bare (010) face of beta-Ga2O3, surface O atom (bonded to 2 Ga, and to W of the adsorbate; 0.2 Å below the adsorbate-free surface's top heavy atom) beside reacted WF6 (split into F5W (on Ga and O) and F (on Ga)), at a coverage of 0.73/nm² | HSE06 ΔSCF on r2SCAN+rVV10 geometries (remark: its lab check passed, but had no case like this; the surface is metastable, as it has a lower form; other products may be lower) | core-level O 1s binding energy (from the vacuum level of the adsorbate-free surface, calibrated to one measured line) 537.14 eV | core-level O 1s binding-energy shift (relative to the substrate's own line) 0.84 eV
amorphous organosilicate dielectric (SiCOH) containing one -CH3 group per silicon atom (simulated as Si22C22O33H66), reaction Si-CH3 + H2S → Si-SH + CH4 of one molecule with one Si-CH3 bond, representative Si–C bond (1.84 Å), attacked Si bonded to O at 1.63, 1.63 and 1.63 Å and to C at 1.84 Å, leaving C with 3 H and 1 Si at 111°, 111° and 111° to the bond | r2SCAN+rVV10 (remark: this method missed its lab check on reaction energies; the glass is a bond-switching model) | reaction energy (from the free gas and the empty glass, with the by-product removed to the gas, negative if favourable) -0.67 eV
reaction H2* + I* → HI* + H* on Al/Cu-terminated θ-CuAl2(101) | RPBE//rev-vdW-DF2 | activation barrier from the separately adsorbed reactants 1.36 eV
GaF3(01-12) at its fivefold site, ligand transfer F* + AlCl3 → Cl* + AlFCl2, which hands Cl to a top Ga atom (originally bonded to 5 F), 2.01 nm² cell | rev-vdW-DF2//r2SCAN+rVV10 (remark: not checked against measurements) | energy of the most strongly bound state found (relative to the separated reactants) -2.70 eV
α-AlF3(01-12) with an added AlF3 monomer, ligand transfer F* + Hhfac → hfac* + HF, which hands hfac to the added Al atom (originally bonded to 5 F), 1.92 nm² supercell | HSE06-D3(BJ)//r2SCAN+rVV10 (remark: r2SCAN+rVV10 missed its lab check on barriers; a higher saddle may lie on the way; a lower path may exist; the barrier may be largely the molecule's release from another site) | activation barrier (from the adsorbed state) 2.21 eV | transition-state energy (relative to the separated reactants) 0.62 eV | reverse barrier (from the adsorbed products) 0.11 eV
baddeleyite-type HfO2, Lu at the Hf position neighboring Sn at the Hf position, charge 0, spin 1/2, about C1 symmetry, nucleus: Hf with 7 O at 2.03 to 2.21 Å, 2.21 Å from the atom with the most spin | HSE06 | net spin on the atom (in its Voronoi cell) -0.006 electrons | net p spin on the atom (in its PAW sphere) -0.001 electrons | net d spin on the atom (in its PAW sphere) -0.005 electrons
Sb substituting for S in free-standing monolayer GaS | HSE06 (remark: such sites, shapes and spins missed their lab check) | net spin moment (charge -1) 0.0 μB | distance from the Sb atom to its nearest neighbour, Ga (charge -1) 2.59 Å | Bader charge of the Sb atom (charge -1) -0.28 e
amorphous In-Zn oxide (In:Zn = 2:1), O atom (bonded to 4 In; 3.63 Å from the defect) at an O vacancy holding two H (charge +2; as one H on metal and a hydroxyl; the missing O was bonded to 4 In; nearest metals In at 1.9 Å, In at 2.4 Å, In at 2.5 Å, In at 2.9 Å and Zn at 3.5 Å) | HSE06 on r2SCAN geometries (remark: such values missed their lab check; a learned potential made the glass) | quadrupole coupling C_Q of ¹⁷O -2.47 MHz
bilayer of H-MoSTe (Te-Mo-S from the bottom) on H-MoSTe (S-Mo-Te from the bottom) in AbA CbC stacking, stacking listed bottom to top, anions in uppercase | rev-vdW-DF2 (remark: not checked against measurements) | calculated band gap 0.96 eV
BN in F-43m, cubic, C at the B position neighboring a missing N atom, charge +1, C3v symmetry, atom: the defect's C, with 3 N as neighbours | HSE06 at r2SCAN's lattice | single-atom (Einstein) wavenumber (stiffest axis, with all other atoms held) 950 cm-1
near-interface V_O in a Hf0.5Zr0.5O2/SiO2/Si(001) heterostructure, Si(001)/a-SiO2, lower interface (#4), 1.3 Å into the SiO2, bonded to 2 Si | HSE06 (remark: one site in one model) | net spin moment (charge state +2) 0.00 μB | shortest distance across the vacancy, Si-Si (charge state +2) 4.37 Å
hydroxylated α-Al2O3(0001), with 15.3 bridging OH per nm², C atom (in a molecule with no bond to the surface; bonded to H, 2 C and Co; one of 5 alike) of intact adsorbed CoCp(CO)2, coverage 0.73 per nm² | r2SCAN+rVV10 | bond length C-H 1.08 Å | bond length C-C 1.42 Å | bond length C-Co 2.09 Å | height above the adsorbate-free surface's top heavy atom 5.0 Å
ScF3(100) at its fivefold site, ligand transfer F* + HCOOH → HCOO* + HF, which hands HCOO to a top Sc atom (originally bonded to 5 F), 1.62 nm² cell | r2SCAN+rVV10 (remark: the product has a lower form) | zero-point correction to the reaction energy (from the separated reactants to the separated products) -0.05 eV
the gas-phase protolysis BBr3 + HN(CH3)2 → BBr2N(CH3)2 + HBr | transition-state theory with Eckart tunneling on ωB97M-V//ωB97X-D3(BJ) (remark: this method missed its lab check on rates; overstated, as the saddle lies below the reactants) | log10 of the rate constant in cm³ molecule⁻¹ s⁻¹ (100 °C, high-pressure limit) -11.3 | log10 of the rate constant in cm³ molecule⁻¹ s⁻¹ (200 °C, high-pressure limit) -12.1 | log10 of the rate constant in cm³ molecule⁻¹ s⁻¹ (300 °C, high-pressure limit) -12.5 | log10 of the rate constant in cm³ molecule⁻¹ s⁻¹ (400 °C, high-pressure limit) -12.8
additional H atom in a-W36Si14N50, results from individual cells averaged | r2SCAN on a learned potential's geometries (remark: a learned potential made the glass; too high, as those sites weren't relaxed in DFT) | median energy of its other sites above the most stable 1.45 eV
HfZrO4 in Pc, Pt on Hf's site, polar orthorhombic phase, Hf and Zr in alternate (001) planes, charge +1, spin 1/2, about C1 symmetry, nucleus: O with 2 Hf at 2.01 to 2.18 Å and 1 Zr at 2.16 Å, 2.76 Å from the atom with the most spin | r2SCAN on HSE06 geometries (remark: in a test radical the isotropic part was over 25% off the all-electron value) | isotropic ¹⁷O hyperfine coupling a -3.12 MHz | axial ¹⁷O hyperfine coupling b (A∥ = a + 2b) -3.09 MHz
Mo2C in Pbcn, dissolved Rh, rich limits set by the pure elements or spontaneous vacancies, ignoring other compounds | PBEsol on r2SCAN geometries (remark: the same calculation in r2SCAN missed its lab check) | equilibrium activation energy of diffusion by Mo vacancies, from its most stable site (Mo-rich) 5.39 eV | equilibrium activation energy of diffusion by Mo vacancies, from its most stable site (C-rich) 5.09 eV
bare tetragonal SrTiO3(001), TiO2-ended, ordered monolayer of the sulfonic acid C4H10O3S (R-SO3H → RSO3* + H*, R = butyl, H* on a surface anion), 4.95 molecules/nm², 3 per cell | rev-vdW-DF2 (remark: this kind of calculation missed its lab check; such changes were mostly too negative) | change in work function on coating (the step in the vacuum level, with no band bending) -0.19 eV
W_1 on Mg(0001) | transition-state theory on r2SCAN+rVV10 (remark: this method missed its lab check on barriers; the adatom is metastable, as it's lower once it enters or rearranges the surface; only a scale, as the barrier is under 3 kT) | rate per path of hopping in the easiest direction (25 °C) 1.5e+11 s⁻¹ | rate per path of hopping in the easiest direction (100 °C) 2.3e+11 s⁻¹ | rate per path of hopping in the easiest direction (250 °C) 3.8e+11 s⁻¹ | rate per path of hopping in the easiest direction (400 °C) 5e+11 s⁻¹
uncharged 180° domain wall in an SnS-type monolayer of Pb2STe (Pb and S above, Pb and Te below), started on a row with an upper metal, two walls per 6 cells | PBEsol (remark: not checked against measurements; the wall may be at a saddle, and functionals differ widely) | wall energy (negative if stripes are preferred) 15.92 meV/Å | peak polar displacement between the walls as a share of the uniform layer's 1.05
dissociation of adsorbed TaBr5 into TaBr4* and Br* on Al-terminated Al3Ta(110) bearing 3.6 CH3CH(CH2)CH3 per nm², supercell area of 1.4 nm² | rev-vdW-DF2 (remark: this method missed its lab check on clean surfaces' barriers; the layer rearranges into a higher form than its reference, and a lower one may exist; it binds differently on the clean surface) | energy of the transition state less that on the clean surface, both relative to the gas 2.30 eV
dissociation of adsorbed MoF6 into MoF5* and F* on Si-terminated Mo3Si(110) bearing 5.9 CH3 per nm², supercell area of 1.35 nm² | RPBE//rev-vdW-DF2 (remark: the layer rearranges into a higher form than its reference, and a lower one may exist; any barrier to entering the layer is left out; DFT didn't follow the whole path) | energy of the transition state relative to the gas-phase reactant 1.21 eV
wurtzite AlN, Ir at the Al position, charge -2, spin 1, about C3v symmetry, nucleus: N with 3 Al at 1.84 Å and 1 Ir at 2.03 Å, 2.03 Å from the atom with the most spin | HSE06 | isotropic ¹⁴N hyperfine coupling a 1.18 MHz | axial ¹⁴N hyperfine coupling b (A∥ = a + 2b) -2.04 MHz | quadrupole coupling eQVzz/h of ¹⁴N 1.41 MHz | field-gradient asymmetry η 0.00 | net spin on the atom (in its Voronoi cell) 0.133 electrons | net s spin on the atom (in its PAW sphere) 0.002 electrons
amorphous In-Ga-Zn oxide (In:Ga:Zn = 1:3:2), Zn atom (bonded to 5 O; 3.26 Å from the defect) at an O vacancy with one H 2.1 Å away (charge -1; as H on metal; the missing O was bonded to 1 In, 1 Ga and 1 Zn; the metals nearest to the vacant site are Zn at 1.5 Å, Ga at 1.6 Å, In at 2.4 Å, Ga at 3.1 Å and Zn at 3.3 Å) | r2SCAN (remark: not checked against measurements; a learned potential made the glass; the structure isn't a minimum in HSE06; metals trap two of the electrons, and in HSE06 such forms are almost never as stable as charge +1; without the cell's charged background, about 0.2 eV higher per unit of positive charge; with the core hole its sign may differ) | initial-state Zn 1s binding-energy shift (relative to its element's mean in the defect-free film) -0.13 eV | initial-state Zn 1s binding-energy shift (relative to the same atom without the defect) -0.07 eV